saddle point for the gas-phase Ir(OH)2F4 + H2O → Ir(OH)3F3 + HF protonolysis reaction, quartet surface by ωB97X-D3(BJ) → d(Ir–F) of the breaking bond 1.90 Å, MBO(Ir–F) for the breaking bond 0.79, d(H–O) of the breaking bond 0.97 Å, MBO(H–O) for the breaking bond 0.97, incipient Ir–O bond distance 2.69 Å, Ir–O Mayer bond order (forming bond) 0.19
gas-phase ligand exchange between IrHF5 and SiH4 to form IrH2F4 and SiH3F by ωB97X-D3(BJ) → Ir–F interatomic distance for the bond that reacts in the first reactant 1.91 Å, Mayer bond index for the Ir-F bond that reacts in the first reactant 0.77, q_Hirshfeld(Ir) in the first reactant 0.77 e, bond distance d(Si–H) (reactant 2, reacting bond) 1.48 Å, BO_Mayer(Si–H) of the reacting bond in reactant 2 0.96, Hirshfeld charge on Si in the second reactant 0.29 e